DFT results

BaGa3Al [I4mm] | DFT-r2SCAN | lattice constant a 4.592 Å | lattice constant c 10.78 Å | density 5.459 g/cm³ | mean distance to the nearest neighbour 2.819 Å | shortest distance between two atoms 2.637 Å
orthorhombic AgAu4Pt [Cmc21] | DFT-r2SCAN | lattice constant a 2.877 Å | lattice constant b 14.87 Å | lattice constant c 9.571 Å
tetragonal AuPt5Ca8 [I-4], Sc substituting for Ca (Sc_Ca) (3-fold site), 1 in 16 | DFT-r2SCAN | lattice constant a 8.755 Å | lattice constant c 8.736 Å | mean distance from the doped site to its 3 nearest neighbours 2.685 Å | change in volume per atom -0.898 %
Nb5WC2N4 [P3m1], P substituting for N (site 4 of 4), 1 in 16 | DFT-r2SCAN | lattice constant a 2.980 Å | lattice constant c 17.35 Å | mean distance from the doped site to its 6 nearest neighbours 2.353 Å | change in volume per atom 2.039 %
Rh3Zn [R-3m], In substituting for Zn (site 2 of 2), 1 in 9 | DFT-r2SCAN | lattice constant a 5.392 Å | lattice constant c 19.75 Å | mean distance from the doped site to its 12 nearest neighbours 2.739 Å | change in volume per atom 1.247 %
tetragonal In2Al3As4Bi [I-4m2] | DFT-r2SCAN | lattice constant a 4.225 Å | lattice constant c 29.91 Å | density 5.096 g/cm³ | mean distance to the nearest neighbour 2.543 Å | mean distance from Al to its 4 nearest neighbours 2.560 Å
Cs2PtP2 [C2/c], Se substituting for P, 1 in 12 | DFT-PBEsol | lattice constant a 6.825 Å | lattice constant b 14.76 Å | lattice constant c 6.151 Å | mean distance from the doped site to its 3 nearest neighbours 2.736 Å | change in volume per atom 0.588 %
monoclinic WYO4 [C2/c], Ba substituting for Y (Ba_Y), 1 in 4 | DFT-r2SCAN | lattice constant a 7.291 Å | lattice constant b 11.13 Å | lattice constant c 5.149 Å | mean distance from the doped site to its 8 nearest neighbours 2.668 Å | change in volume per atom 5.937 %
hexagonal close-packed titanium | DFT-r2SCAN | lattice constant a 2.936 Å | lattice constant c 4.637 Å | density 4.593 g/cm³ | mean distance to the nearest neighbour 2.872 Å | shortest distance between two atoms 2.872 Å [experiment: a = 2.95, c = 4.683 Å (293 K), density 4.5 g/cm³ (α, hexagonal)]
orthorhombic AgHS [Aem2] | rVV10 | lattice constant a 4.797 Å | lattice constant b 7.525 Å | lattice constant c 6.264 Å
triclinic ordered Sn1.5Si2.5Ge3C [P1], Ga substituting for Sn (Ga_Sn) (next to 1 C), 1 in 6 | DFT-PBEsol | lattice constant a 3.809 Å | lattice constant b 6.688 Å | lattice constant c 12.70 Å | mean distance from the doped site to its nearest neighbour 2.031 Å | change in volume per atom -1.896 %
triclinic ordered MoS0.5Se0.5Te [P1], P substituting for Se (P_Se), 1 in 6 | r²SCAN+rVV10 | lattice constant a 3.398 Å | lattice constant b 5.856 Å | lattice constant c 7.105 Å | mean distance from the doped site to its 3 nearest neighbours 2.418 Å | change in volume per atom -1.417 %
ScInAlN3 [C2/c] | DFT-r2SCAN | lattice constant a 5.455 Å | lattice constant b 9.355 Å | lattice constant c 5.397 Å
Sb2Se2Te [R-3m] | r²SCAN+D3(BJ) | lattice constant a 4.113 Å | lattice constant c 29.46 Å [experiment: a = 4.115 Å (tetradymite type)]
orthorhombic PdTe4 [Pmna], Se substituting for Te (Se_Te) (4-fold site), 1 in 32 | r²SCAN+D3(BJ) | lattice constant a 7.316 Å | lattice constant b 7.007 Å | lattice constant c 5.422 Å | mean distance from the doped site to its 4 nearest neighbours 2.727 Å | change in volume per atom -0.658 %
monoclinic InZn6Cu6 [C2/m] | DFT-r2SCAN | lattice constant a 9.748 Å | lattice constant b 8.541 Å | lattice constant c 4.927 Å
trigonal Al2InAs2Sb [P3m1] | DFT-r2SCAN | lattice constant a 4.199 Å | lattice constant c 20.96 Å
rhombohedral AlTa2C [R3m] | DFT-r2SCAN | lattice constant a 3.069 Å | lattice constant c 21.01 Å
hexagonal AlTa4C3 [P63/mmc], P substituting for C (P_C) (site 2 of 2), 4.17% P | DFT-r2SCAN | lattice constant a 3.140 Å | lattice constant c 24.24 Å | mean distance from the doped site to its 6 nearest neighbours 2.372 Å | change in volume per atom 1.226 %
rhombohedral Hf9SeS17 [R3m] | HSE06+D3 | lattice constant a 10.87 Å | lattice constant c 18.18 Å
SnGeSe3 [P-31m], Al substituting for Sn, 1 in 6 | r²SCAN+rVV10 | lattice constant a 6.623 Å | lattice constant c 6.790 Å | mean distance from the doped site to its 6 nearest neighbours 2.622 Å | change in volume per atom -0.907 %
orthorhombic Fe5Si [Cmmm] | DFT-PBEsol | lattice constant a 2.787 Å | lattice constant b 11.79 Å | lattice constant c 3.883 Å
Cu2CdSiS2Te2 [Fmm2], Sb substituting for Te, 1 in 8 | DFT-r2SCAN | lattice constant a 8.087 Å | lattice constant b 8.293 Å | lattice constant c 11.12 Å | mean distance from the doped site to its 4 nearest neighbours 2.573 Å | change in volume per atom 0.036 %
monoclinic Al2FeLiO6 [C2/m], Co substituting for Fe (Co_Fe), 1 in 5 | DFT-HSE06 (remark: not the ground state) | lattice constant a 4.828 Å | lattice constant b 8.376 Å | lattice constant c 5.519 Å | mean distance from the doped site to its 6 nearest neighbours 1.839 Å | change in volume per atom 0.380 %
1T-palladium ditelluride, Be substituting for Pd (Be_Pd), 1 in 9 | DFT-r2SCAN | lattice constant a 4.044 Å | lattice constant c 5.234 Å | mean distance from the doped site to its 6 nearest neighbours 2.642 Å | change in volume per atom -1.010 %
beta-zinc molybdate, Se substituting for O (Se_O) (3-fold site), 1 in 32 | DFT-r2SCAN | lattice constant a 4.762 Å | lattice constant b 5.838 Å | lattice constant c 4.903 Å | mean distance from the doped site to its 3 nearest neighbours 2.433 Å | change in volume per atom 4.116 %
tetragonal Ir2LaB2N [I4/mmm] | DFT-r2SCAN | lattice constant a 3.894 Å | lattice constant c 10.13 Å
Sn6SiO8 [F-43m], Ge substituting for Sn, 16.7% Ge | DFT-HSE06 | lattice constant a 10.30 Å | mean distance from the doped site to its 2 nearest neighbours 1.867 Å | change in volume per atom -2.150 %
monoclinic PdGeSe3 [C2/m] | r²SCAN+rVV10 | lattice constant a 14.77 Å | lattice constant b 3.639 Å | lattice constant c 9.462 Å | density 5.647 g/cm³ | mean distance to the nearest neighbour 2.392 Å | β of the conventional cell 105.8 °
YAgAl4Ge2 [R-3m], Cu substituting for Ag, 1 in 4 | DFT-r2SCAN | lattice constant a 4.188 Å | lattice constant c 30.91 Å | mean distance from the doped site to its 8 nearest neighbours 2.477 Å | change in volume per atom -1.364 %
trigonal Ge9Si2C [P3m1] | DFT-r2SCAN | lattice constant a 3.855 Å | lattice constant c 19.13 Å
cubic niobium-tin, Sb substituting for Sn (Sb_Sn), 1 in 8 | DFT-r2SCAN | lattice constant a 5.299 Å | mean distance from the doped site to its 12 nearest neighbours 2.951 Å | change in volume per atom -0.165 %